First-principles data

Q: What does GGA-PBEsol give for the band of the Si-Si stretch of SiH3 bonded to Si (mixed with the Si-Si stretch of SiH2 bonded to two Si; motion of the slab's own bonds; one mode per cell) at the reacting site before the step Si2H5* → SiH* + SiH4(g) (at two bonded surface atoms (Si-Si2H5 and Si-H)) on otherwise H-covered Si(110) (1.3 nm² cell) (remark: not checked against measurements; less sure, as it couples to atoms that were held; rough, from few k-points)?
A: The sum of the two in-plane components of the infrared intensity per cell is 7.0 km/mol.

Task: estimate the r²SCAN+rVV10 result for the band of the C-O stretch of CO bonded to Ru (the higher in wavenumber of 2 such; one mode per cell) at the reacting site after the step O-H* + RuCpEt(CO)2 → O-Ru(C5H5)(CO)2* + C2H6 on α-cristobalite SiO2(101) slab bearing 4.9 single silanols (≡Si-OH) per square nanometer of surface (1.6 nm² surface cell) (remark: not checked against measurements; the product may have lower forms).
Answer: surface-normal component of the infrared intensity per cell 0.1 km/mol

Q: What does GGA-PBEsol give for the band of the antisymmetric C-H stretch of CH2 bonded to C and Si (one mode per cell) at the reacting site after the step N-H* + Si(nPr)(OMe)3 → N-Si(nPr)(OMe)2* + MeOH on β-Si3N4(0001) surface terminated with 6.0 NH2 and 6.0 NH per nm² (1.5 nm² surface cell) (remark: not checked against measurements; the product may have lower forms; rough, from few k-points)?
A: The sum of the two in-plane components of the infrared intensity per cell is 1.2 km/mol.

Q: What does GGA-PBEsol give for the band of the bend of CH bonded to two C and Ru (the 5th highest in wavenumber of 6 such; one mode per cell) at the reacting site before the step C5H5* → C5H4* + H* (earlier: Cp is adsorbed alone) on clean (0001) surface of ruthenium (1.0 nm² surface cell) (remark: not checked against measurements)?
A: The surface-normal component of the infrared intensity per cell is 0.0 km/mol.

Task: estimate the rev-vdW-DF2 result for the band of the bend of SiH bonded to four Mo (the lower in wavenumber of 2 such; one mode per cell) at the reacting site before the step SiH2* → SiH* + H* (earlier: SiH4 dissociates at its bond to H, then the fragment gives H to the face) on clean (110) surface of molybdenum (1.1 nm² surface cell) (remark: not checked against measurements).
Answer: surface-normal component of the infrared intensity per cell 0.0 km/mol

Task: estimate the r²SCAN+rVV10 result for the band of the Hf-O stretch of OH bonded to Ga and Hf (one mode per cell) at the reacting site after the step O-H* + HfCl4 → O-HfCl3* + HCl on amorphous InGaZnO4 slab bearing 6.9 OH per square nanometer of surface (1.2 nm² surface cell) (remark: not checked against measurements; one small patch, and a learned potential made the glass; the product may have lower forms).
Answer: surface-normal component of the infrared intensity per cell 12 km/mol

Task: estimate the rev-vdW-DF2 result for the band of the wag of NH2 bonded to Al (the lower in wavenumber of 2 such; 2 modes per cell) at the reacting site before the step N-H* + N-Hf(NH2)3* → (N)2Hf(NH2)2* + NH3 (earlier: HfCl4 binds at N-H and loses Cl as HCl, then NH3 replaces the grafted group's Cl with NH2, releasing HCl (three times)) on saturated AlN(10-10) with one Al–NH2 bond per topmost Al and one N–H bond per topmost N (0.9 nm² surface cell) (remark: not checked against measurements).
Answer: surface-normal component of the infrared intensity per cell 3.7 km/mol

Task: estimate the GGA-PBEsol result for the band of the O-H stretch of weakly hydrogen-bonded OH bonded to two Hf (the lower in wavenumber of 2 such; one mode per cell) at the reacting site before the step O-HfCl3* + H2O → O-HfCl2(OH)* + HCl (earlier: HfCl4 binds at O-H and loses Cl as HCl) on amorphous HfO2 with 6.7 OH per nm² (1.2 nm² cell) (remark: not checked against measurements; one small patch, and a learned potential made the glass; rough, from few k-points).
Answer: sum of the two in-plane components of the infrared intensity per cell 540 km/mol

Task: estimate the rev-vdW-DF2 result for the band of the umbrella of CH3 bonded to two Rh (mixed with the antisymmetric deformation of CH3 bonded to two Rh; one mode per cell) at the reacting site after the step AlMe3 → AlMe2* + Me* on bare Rh(111) (1.0 nm² cell) (remark: not checked against measurements; the product may have lower forms).
Answer: surface-normal component of the infrared intensity per cell 1.0 km/mol

Q: What does GGA-PBEsol give for the band of the C-H stretch of CH3 bonded to N (the higher in wavenumber of 2 such; 2 modes per cell) at the reacting site after the step SiMe3(NMe2) → SiMe3* + NMe2* on bare Ge(100), with buckled dimers (p(2×2)) (1.3 nm² cell) (remark: not checked against measurements; the product may have lower forms)?
A: The surface-normal component of the infrared intensity per cell is 30 km/mol.

Task: estimate the GGA-PBEsol result for the band of the symmetric N-C stretch of CH3 bonded to N (one mode per cell) at the reacting site after the step SiMe3(NMe2) → SiMe3* + NMe2* on clean GaAs(110) slab (1.4 nm² surface cell) (remark: not checked against measurements; the product may have lower forms).
Answer: surface-normal component of the infrared intensity per cell 14 km/mol